DFT results

We ran LAK on r²SCAN geometries on an In atom (bonded to 5 O; to 4 O without the defect; 3.99 Å from the defect) at interstitial H (charge -1; as H on metal; nearest metals Ga at 1.7 Å, In at 1.8 Å, Ga at 2.3 Å, In at 2.8 Å and Ga at 3.6 Å) in amorphous InGaO_x (In/Ga = 1/5) (remark: such values missed their lab check, which had only other elements; a learned potential made the glass; usually not the lowest form at this charge) and found that its quadrupole coupling constant C_Q of ¹¹⁵In is 249 MHz.

We ran r²SCAN on an O atom (bonded to 1 Ga and 3 Zn at 1.91 to 2.06 Å) in amorphous In-Ga-Zn oxide (In:Ga:Zn = 2:1:2) (defect-free, quenched sample 5) (remark: such values missed their lab check; a learned potential made the glass; the sign means little, as η is near 1) and found that its ¹⁷O QCC (C_Q) is 3.14 MHz and its EFG asymmetry parameter η is 1.

We ran HSE06 on r²SCAN geometries on an O atom (bonded to 2 In and 1 Zn at 1.92 to 2.06 Å) in amorphous InZnO_x (In/Zn = 2/1) (defect-free, quenched sample 4) (remark: such values missed their lab check; a learned potential made the glass) and found that its ¹⁷O QCC (C_Q) is 4.85 MHz.

We ran r²SCAN+rVV10 on dicobalt hexacarbonyl tert-butylacetylene adsorbed on Ge(100)-(2×1), with one OH and one H on each dimer, and every OH on the same side of the row (coverage 0.78 per nm², intact) (remark: not checked against measurements) and found that its adsorption energy, defined as E(adsorbate/surface) − E(surface) − E(free adsorbate) is -0.83 eV.